First-principles data

Task: estimate the PBE+D3(BJ) result for a 2D sheet of Bi3SbTe6 [Cm] (number of layers: 2) (remark: doubtful).
Answer: IP 4.90 eV